Computed values

## Cu3Zn2 (R-3m), +1.5% isotropic strain within the (0001) plane
DFT (PBE) results
strain-induced change in total energy: 3.077 meV/atom
average in-plane stress (tensile positive): 2.425 GPa

## ordered CdS0.2Se0.4Te0.4 (R3m), uniaxially strained by -1% along [0001]
Stillinger-Weber (force field) results
strain-induced change in total energy: 0.714 meV/atom
uniaxial stress σ (positive in tension): -0.776 GPa

## Y4MnCuTi2O12 (P-1), ε_biax = -4.5% in the (001) plane, all other strains zero
MACE-MPA-0 (machine-learned potential) results
strain-induced change in total energy: 57.41 meV/atom
average in-plane stress (tensile positive): -18.57 GPa

## YHfRu2 (P4/mmm), -1.2% isotropic strain within the (001) plane
MACE-MPA-0 (machine-learned potential) results
strain-induced change in total energy: 5.494 meV/atom
average in-plane stress (tensile positive): -4.016 GPa

## SiO2 (P6322), +0.75% biaxial strain in the (11-20) plane
CHGNet 0.3.0 (machine-learned potential) results
strain-induced change in total energy: 0.826 meV/atom
average in-plane stress (tensile positive): 1.228 GPa

## BiAlO3 (R3m), -3% isotropic strain within the (0001) plane
PET-MAD-S 1.6 (machine-learned potential) results
strain-induced change in total energy: 26.01 meV/atom
average in-plane stress (tensile positive): -13.33 GPa

## carbon (C) (Fd-3m), uniaxially strained by -3% along [001]
LCBOP (force field) results
strain-induced change in total energy: 16.81 meV/atom
uniaxial stress σ (positive in tension): -31.31 GPa

## GeSi3 (Pmn21), +3% biaxial strain in the (010) plane
Tersoff (force field) results
strain-induced change in total energy: 21.33 meV/atom
average in-plane stress (tensile positive): 5.284 GPa